Simulation summary

Compound, Space group, Functional, Average DOS within approximately ±0.2 eV of the Fermi level [states/eV per atom]
Al4N3As, Pmm2, SCAN, 0.100